First-principles data

Task: estimate the HISS result for an intermetallic BaMgAg2In(100) slab in I-4m2 (9.0 Å thin film).
Answer: theoretical E_gap 0.00 eV

Task: estimate the HSE06 result for Co2Ga2Ge in P-3m1.
Answer: theoretical E_gap 0.00 eV